gaseous PO2H⁺ (doublet, cation of: hydridodioxophosphorus) was studied in ωB97X-D3(BJ), where its harmonic wavenumber (mode 1 of 6 in ascending order) equals 300 cm-1, its harmonic wavenumber (mode 2 of 6 in ascending order) equals 590 cm-1, its harmonic wavenumber (mode 3 of 6 in ascending order) equals 852 cm-1, its harmonic wavenumber (mode 4 of 6 in ascending order) equals 987 cm-1, its harmonic wavenumber (mode 5 of 6 in ascending order) equals 1428 cm-1 and its harmonic wavenumber (mode 6 of 6 in ascending order) equals 2471 cm-1.
The band of the bend of OH bonded to Si (mixed with the Si-O stretch of OH bonded to Si; motion of the slab's own bonds; one mode per cell) at the reacting site after the step O-H* + Si2Cl6 → O-Si(SiCl3)Cl2* + HCl (SiCl3 = trichlorosilyl) on amorphous SiO2 slab bearing 4.1 OH per square nanometer of surface (simulation cell of 1.5 nm²) was studied in r²SCAN+rVV10 (remark: such values missed their lab check in r2SCAN+rVV10; one small patch, and a learned potential made the glass; the product may have lower forms), where its harmonic wavenumber equals 902 cm-1.
C on Si's site next to Hf on Si's site in beta-Si3N4 [P63/m] (charge -1, C1 but nearly Cs symmetry, local vibrational mode: the only one, mainly a stretch of N-C) was studied in r²SCAN, where its harmonic wavenumber equals 1267 cm-1, its harmonic wavenumber (¹³C in place of ¹²C at the defect's C) equals 1240 cm-1 and its harmonic wavenumber (¹⁵N in place of ¹⁴N at an N 1.38 Å from the defect's C) equals 1250 cm-1.
Interstitial H neighboring Li incorporated on the Ga sublattice in wurtzite gallium nitride [P6_3mc, #186] (charge -1, C3v symmetry, local vibrational mode: the highest of 6, mainly a stretch of N-H) was studied in r²SCAN, where its harmonic wavenumber equals 3562 cm-1, its harmonic wavenumber (D in place of the defect's H) equals 2595 cm-1 and its harmonic wavenumber (¹⁵N in place of ¹⁴N at an N 1.01 Å from the defect's H) equals 3555 cm-1.
Si incorporated on the Ga sublattice neighboring Si incorporated on the Ga sublattice in IGZO [P2/m, #10] (Ga and Zn ordered in rows, charge +2, Ci but nearly C2h symmetry, local vibrational mode: the 5th highest of 8) was studied in r²SCAN (remark: its lab check passed, but had no case like this), where its harmonic wavenumber equals 846 cm-1 and its harmonic wavenumber (³⁰Si in place of ²⁸Si at both of the defect's Si) equals 837 cm-1.
Within r²SCAN+rVV10, the band of the Si-Cl stretch of Cl bonded to Si (one mode per cell) at the reacting site after the step SiH2Cl2(g) → SiH2Cl* + Cl* (at two bonded surface atoms (bare Ge and bare Ge)) on Si(110) with adsorbed H covering the rest of the surface (simulation cell of 1.3 nm²) (remark: the product may have lower forms) is found to have a harmonic wavenumber of 535 cm-1 and a harmonic wavenumber with D in place of H of 525 cm-1.
Within ωB97X-D3(BJ), gaseous AlH2Br⁻ (doublet, anion of: bromodihydridoaluminium) is found to have a harmonic wavenumber (mode 1 of 6 in ascending order) of 305 cm-1, a harmonic wavenumber (mode 2 of 6 in ascending order) of 497 cm-1, a harmonic wavenumber (mode 3 of 6 in ascending order) of 604 cm-1, a harmonic wavenumber (mode 4 of 6 in ascending order) of 746 cm-1, a harmonic wavenumber (mode 5 of 6 in ascending order) of 1729 cm-1 and a harmonic wavenumber (mode 6 of 6 in ascending order) of 1729 cm-1.
Within PBEsol at r²SCAN's lattice, Si incorporated on the Hf sublattice neighboring Nb incorporated on the Hf sublattice in monoclinic hafnium oxide (charge +1, C1 symmetry, local vibrational mode: the 2nd highest of 2, mainly a stretch of O-Si) (remark: its lab check passed, but had no case like this; may lie within the host's longitudinal optical band) is found to have a harmonic wavenumber of 831 cm-1.
gaseous CHFCl⁺ (singlet, cation of: chlorofluoromethyl radical) was studied in ωB97X-D3(BJ), where its harmonic wavenumber (mode 1 of 6 in ascending order) equals 495 cm-1, its harmonic wavenumber (mode 2 of 6 in ascending order) equals 1006 cm-1, its harmonic wavenumber (mode 3 of 6 in ascending order) equals 1012 cm-1, its harmonic wavenumber (mode 4 of 6 in ascending order) equals 1343 cm-1, its harmonic wavenumber (mode 5 of 6 in ascending order) equals 1499 cm-1 and its harmonic wavenumber (mode 6 of 6 in ascending order) equals 3162 cm-1.
Within HSE06-D3(BJ), the band of the rock of CH3 bonded to Si (the 3rd highest in wavenumber of 3 such; one mode per cell) at the reacting site after the step O-H* + SiMe3Cl → O-SiMe3* + HCl on hydroxylated α-Al2O3(0001), with 15.3 bridging OH per nm² (1.4 nm² cell) (remark: such values missed their lab check in r2SCAN+rVV10; the product may have lower forms) is found to have a harmonic wavenumber of 675 cm-1.
Within r²SCAN+rVV10, the band of the Si-H stretch of SiH bonded to two Cl and Si (one mode per cell) at the reacting site after the step SiH2Cl2(g) → SiHCl2* + H* (at the two atoms of one dimer (bare Si and bare Si)) on clean Si0.75Ge0.25(001)-2×1 (simulation cell of 2.4 nm²) (remark: the product may have lower forms) is found to have a harmonic wavenumber of 2208 cm-1, an anharmonic wavenumber (Morse estimate) of 2128 cm-1 and a harmonic wavenumber with D in place of H of 1589 cm-1.
Si on As's site next to interstitial H in zinc-blende GaAs [F-43m] (charge 0, nearly C3v symmetry, local vibrational mode: the highest of 6, mainly a stretch of Si-H) was studied in r²SCAN (remark: rough, as the stretch pulls hard on its neighbours), where its harmonic wavenumber equals 2196 cm-1, its harmonic wavenumber (64-site cell, one k-point) equals 2174 cm-1 and its harmonic wavenumber (D in place of the defect's H) equals 1565 cm-1.
Within ωB97X-D3(BJ), gaseous RuCl(CO)⁺ (triplet, cation of: carbonylchlororuthenium) is found to have a harmonic wavenumber (mode 1 of 6 in ascending order) of 113 cm-1, a harmonic wavenumber (mode 2 of 6 in ascending order) of 386 cm-1, a harmonic wavenumber (mode 3 of 6 in ascending order) of 449 cm-1, a harmonic wavenumber (mode 4 of 6 in ascending order) of 463 cm-1, a harmonic wavenumber (mode 5 of 6 in ascending order) of 473 cm-1 and a harmonic wavenumber (mode 6 of 6 in ascending order) of 2270 cm-1.
gaseous GeH(OH) (name: hydrido(hydroxo)germanium) was studied in ωB97X-D3(BJ), where its harmonic wavenumber (mode 1 of 6 in ascending order) equals 636 cm-1, its harmonic wavenumber (mode 2 of 6 in ascending order) equals 695 cm-1, its harmonic wavenumber (mode 3 of 6 in ascending order) equals 763 cm-1, its harmonic wavenumber (mode 4 of 6 in ascending order) equals 948 cm-1, its harmonic wavenumber (mode 5 of 6 in ascending order) equals 1950 cm-1 and its harmonic wavenumber (mode 6 of 6 in ascending order) equals 3882 cm-1.
Within RPBE at r²SCAN's lattice, C incorporated on the O sublattice neighboring C incorporated on the O sublattice in baddeleyite (zirconia) (charge +4, at a 3-fold site of O, C1 symmetry, local vibrational mode: the highest of 3, shared by the defect's C and C) (remark: its lab check passed, but had no case like this) is found to have a harmonic wavenumber of 1523 cm-1.
Within PBEsol at r²SCAN's lattice, a C self-interstitial neighboring a Si-on-C antisite in 4H-silicon carbide (4H polytype, charge 0, C1 symmetry, local vibrational mode: the 2nd highest of 3) (remark: may lie within the host's longitudinal optical band) is found to have a harmonic wavenumber of 979 cm-1.
gaseous Rh(N2)⁻ (singlet, anion of: (dinitrogen)rhodium) was studied in ωB97X-D3(BJ), where its harmonic wavenumber (mode 1 of 4 in ascending order) equals 311 cm-1, its harmonic wavenumber (mode 2 of 4 in ascending order) equals 313 cm-1, its harmonic wavenumber (mode 3 of 4 in ascending order) equals 467 cm-1 and its harmonic wavenumber (mode 4 of 4 in ascending order) equals 2174 cm-1.
The band of the symmetric N-H stretch of weakly hydrogen-bonded NH2 bonded to Al (3 modes per cell) at the reacting site before the step N-H* + Hf(NEtMe)4 → N-Hf(NEtMe)3* + HNEtMe on AlN(10-10), with one NH2 on each top Al and one H on each top N (0.9 nm² cell) was studied in rev-vdW-DF2, where its harmonic wavenumber (intensity-weighted mean) equals 3331 cm-1.
Within RPBE at r²SCAN's lattice, N incorporated on the O sublattice in β-gallium oxide (charge +2, at a 3-fold site of O, C1 symmetry, local vibrational mode: the only one, mainly a stretch of O-N) (remark: its lab check passed, but had no case like this) is found to have a harmonic wavenumber of 1061 cm-1.
The band of the bend of GeH bonded to three Si (mixed with the bend of GeH bonded to two Ge and Si; 2 modes per cell) on Si0.5Ge0.5(100), with OH on each dimer's Si and H on its Ge, on alternate sides of the row (1.2 nm² cell) was studied in rev-vdW-DF2 (remark: one random arrangement of the alloy), where its harmonic wavenumber (intensity-weighted mean) equals 536 cm-1.
Within r²SCAN, interstitial H next to interstitial H in wurtzite ZnO [P63mc] (charge 0, C3v symmetry, local vibrational mode: the highest of 3, mainly a stretch of H-H) is found to have a harmonic wavenumber of 4285 cm-1 and a harmonic wavenumber (D in place of H at both of the defect's H) of 3032 cm-1.
The band of the twist of CH2 bonded to C and N (3 modes per cell) at the reacting site after the step Ge-H* + Hf(NEtMe)4 → Ge-Hf(NEtMe)3* + HNEtMe on H/Ge(100)-(2×1) at 1 ML coverage (one H on each dimerized Ge) (simulation cell of 1.3 nm²) was studied in r²SCAN+rVV10 (remark: the product may have lower forms), where its harmonic wavenumber (intensity-weighted mean) equals 1314 cm-1.
Within ωB97X-D3(BJ), gaseous BiBr3⁺ (doublet, cation of: bismuth tribromide) is found to have a harmonic wavenumber (mode 1 of 6 in ascending order) of 65 cm-1, a harmonic wavenumber (mode 2 of 6 in ascending order) of 75 cm-1, a harmonic wavenumber (mode 3 of 6 in ascending order) of 144 cm-1, a harmonic wavenumber (mode 4 of 6 in ascending order) of 174 cm-1, a harmonic wavenumber (mode 5 of 6 in ascending order) of 245 cm-1 and a harmonic wavenumber (mode 6 of 6 in ascending order) of 273 cm-1.
P on In's site next to Si on In's site in zinc-blende InP [F-43m] (charge +1, Cs symmetry, local vibrational mode: the highest of 10 found about its light atoms, mainly a stretch of P-Si) was studied in r²SCAN (remark: the defect has a further local mode, which wasn't calculated; further local modes may be missing), where its harmonic wavenumber equals 478 cm-1, its harmonic wavenumber (64-site cell, one k-point) equals 473 cm-1 and its harmonic wavenumber (³⁰Si in place of ²⁸Si at the defect's Si) equals 469 cm-1.